ZnIn₂TiO₆ in R3, #146, -3% axial strain in the [0001] direction by GGA-PBEsol (remark: without LO-TO splitting) => highest phonon wavenumber at q = 0 (without LO–TO splitting) 666 cm⁻¹
TaO in R3̄m, #166, at 16 gigapascals by r²SCAN => a-axis lattice constant 2.758 Å, unit-cell parameter c 9.497 Å, mass per unit volume 15.68 g/cm^3, mean NN distance 2.245 Å, shortest Ta–neighbor distance in the first coordination shell 2.245 Å, maximum first-shell Ta–neighbour separation r_max 2.245 Å
Fe₆Al₃VSi₂ in Cmmm, #65, +1.6% axial strain in the [001] direction by GGA-PBEsol => lowest optical-branch frequency at the BZ center (negative for an imaginary mode) 187.8 cm⁻¹
MnCoNiCd in F4̄3m, #216 by PET-OMat-S (machine-learned potential) => bulk modulus B 137 GPa
Sc4TiO4 in I4/m by HSE => calculated band gap 0.00 eV
TaRuCo in P6₃/mmc, #194 by MACE-MPA-0 (machine-learned potential) => lowest optical-branch frequency at the BZ center (negative for an imaginary mode) 86.15 cm⁻¹
MgZnSe₂ in R3m, #160 by r²SCAN => hole effective mass (harmonic mean over directions) 0.379 mₑ
Ba₂RuTaO₆ in Fm3̄m, #225 by r2SCAN+rVV10 => heat of formation -2.82 eV/atom
LiAgAl₂Te₄ in I4̄, #82 by LDA => hole effective mass (harmonic mean over directions) 0.368 mₑ, G_H 15.35 GPa, modulus of elasticity (Hill average) 41.06 GPa, elastic stiffness c11 55.83 GPa, elastic stiffness c12 33.85 GPa
Cs₂LiAlH₆ in P3̄m1, #164 by TASK (remark: doubtful) => hole effective mass (harmonic mean over directions) 1.506 mₑ
Na₂Li₂SnO₄ in C2/m, #12 by r²SCAN => atomic volume 11.8 Å³/atom
LaAuO₂ in R3̄m, #166, (0001)-plane biaxial strain: +1.5% by HSE (remark: without LO-TO splitting) => highest phonon wavenumber at q = 0 (without LO–TO splitting) 638 cm⁻¹
Sn₃As₂S₆ in P3̄, #147 by HISS => atomic volume 25.5 Å³/atom
Pt₇Pd in Fm3̄m, #225 by GGA-PBEsol => heat of formation -0.01 eV/atom
MgCd4S5 in R3m, -3.6% biaxial strain in the (11-20) plane by HSE => calculated band gap 2.31 eV
Zn₂Ge in Fm3̄m, #225 by HSE => density of states within about 0.2 eV of the Fermi energy 0.156 states/eV per atom, average Fermi velocity 10.61 10⁵ m/s, G_H 26.28 GPa, modulus of elasticity (Hill average) 69.80 GPa, elastic stiffness c11 91.77 GPa, elastic stiffness c12 55.53 GPa
BaSnS3 in R-3c by vdW-DF-C09 (remark: doubtful: the gap is so narrow that the bands may be inverted) => effective mass of electrons 0.57 mₑ
Ta₆Te₃S in Amm2, #38, -2% axial strain in the [010] direction by vdW-DF => density of states within about 0.2 eV of the Fermi energy 0.584 states/eV per atom
SnGeSi₂O₈ in Cmmm, #65 by PET-OMat-S (machine-learned potential) (remark: without LO-TO splitting) => highest phonon wavenumber at q = 0 (without LO–TO splitting) 829 cm⁻¹
HfTe in P6̄m2, #187, at 4 gigapascals by GGA-PBEsol => density of states within about 0.2 eV of the Fermi energy 0.115 states/eV per atom
SrScZn₂Ga₂ in P3̄m1, #164 by GGA-PBEsol => lowest optical-branch frequency at the BZ center (negative for an imaginary mode) 88.74 cm⁻¹, ab-plane electron-phonon resistivity at 300 K 19.63 μΩ cm, c-axis resistivity due to electron-phonon scattering at 300 K 40.61 μΩ cm, total EPC strength λ 0.322, mean free path l_e of conduction electrons at 300 K 8.293 nm
beta-WB in Cmcm, #63 by PET-MAD-S 1.6 (machine-learned potential) (remark: without LO-TO splitting) => highest phonon wavenumber at q = 0 (without LO–TO splitting) 655 cm⁻¹
K₃Ag₃Sb₂ in R3̄m, #166 by GGA-PBEsol (remark: doubtful) => mean clamped-ion dielectric constant 9.408, static refractive index n(0) averaged over directions 3.067
Pd₄Se in P4̄2₁c, #114, +1.2% axial strain in the [001] direction by PET-OMAD-S (machine-learned potential) => lowest optical-branch frequency at the BZ center (negative for an imaginary mode) 56.35 cm⁻¹